First-principles data

r2SCAN+rVV10 gives AsH3 adsorbed on chlorine-passivated Si₀.₅Ge₀.₅(100)-(2×1) surface with a single Cl on every dimer atom (A = 1.22 nm² per cell) (remark: one random arrangement of the alloy) a d(As_ads–Cl_surf), shortest of 3.63 angstrom. rev-vdW-DF2 predicts that MoH2Cp adsorbed on Mo(110) (remark: this method missed its lab check) has a formation energy with Mo(s), CH₄(g) and H₂(g) as reference states of 3.36 eV. RPBE//rev-vdW-DF2 predicts that the reaction Ru(dmbd)(CO)3(g) + 3 CH3OH(g) → Ru(s) + dmbd(g) + 3/2 CO2(g) + 3 HCHO(g) + 3/2 CH4(g) (dmbd: 2,3-dimethylbutadiene) (remark: this method missed its lab check, putting depositions too far uphill) has an E_elec(products) − E_elec(reactants) of 0.59 eV, a ΔG_rxn (200 °C, each gas at 1 bar) of -1.59 eV, a ΔG_rxn (300 °C, each gas at 1 bar) of -1.97 eV and a ΔG_rxn (400 °C, each gas at 1 bar) of -2.34 eV. LDA on r2SCAN+rVV10 geometries predicts that an unsupported 5-cation-layer Hf₀.₅Zr₀.₅O₂ (1̄11) slab cleaved from the monoclinic P21/c phase (6 H₂O adsorbed on each side of the slab per 44 Å² cell, alternating Hf and Zr cation planes) (remark: the same calculation in r2SCAN+rVV10 missed its lab check) has a surface energy σ (mean of both faces, relative to the crystal and free H2O at 0 K) of -1.59 J/m2 and an E_ads per H₂O on the clean slab (negative if exothermic) of -1.340 eV. HSE06 on r2SCAN geometries gives an O atom (neighbours Ga at 1.84 Å (which has 3 O), Zn at 1.97 Å (4 O), In at 2.15 Å (4 O); 2.6 Å from the defect) at an O vacancy holding one H (charge 0; as H on metal; the missing O was bonded to 1 Ga and 2 Zn; nearest metals Ga at 1.7 Å, Zn at 2.1 Å, In at 2.6 Å, Zn at 3.0 Å and Zn at 3.4 Å) in InGaZnO₄ with an amorphous structure (remark: not checked against measurements; a learned potential made the glass; this form is never the stable one in HSE06) a contact hyperfine parameter for O-17 of -78.0 MHz, a ¹⁷O HFC tensor principal value of least magnitude of -60.0 MHz, a ¹⁷O hyperfine coupling Ayy (intermediate-magnitude principal value) of -60.0 MHz and a largest-magnitude ¹⁷O A-tensor principal component of -114 MHz. scalar-relativistic ωB97M-V gives the Se–Hg pair (neutral atoms, isolated) (lowest-energy state found, zero impact parameter, as a function of c.m. collision energy) (remark: not checked against measurements) a minimum approach distance at an energy of 1 eV of 2.027 angstrom, a minimum approach distance at an energy of 3 eV of 1.885 angstrom, a minimum approach distance at an energy of 10 eV of 1.673 angstrom, a minimum approach distance at an energy of 30 eV of 1.443 angstrom, a minimum approach distance at an energy of 100 eV of 1.176 angstrom and a minimum approach distance at an energy of 300 eV of 0.941 angstrom. harmonic transition-state theory on rev-vdW-DF2 predicts that CH₃NC(CH₃)NC* → CH₂NC(CH₃)NC* + H* on Ni(111) (remark: this method missed its lab check on barriers) has a log10 of the forward rate constant in s⁻¹ at 200 °C of 5.8, a log10 of the forward rate constant in s⁻¹ at 300 °C of 6.9, a log10 of the forward rate constant in s⁻¹ at 400 °C of 7.8 and a log₁₀(k_−1/s⁻¹), reverse step, per site with θ = 1 for each reacting adsorbate, T = 300 °C of 6.8. scalar-relativistic r2SCAN gives the K–Ir pair (neutral atoms, isolated) (lowest-lying state found, measured from the free-atom dissociation limit) (remark: not checked against measurements) an interatomic potential at 0.7 Å of 641.1 eV, an interatomic potential at 0.8 Å of 378.8 eV and an interatomic potential at 0.9 Å of 227.1 eV.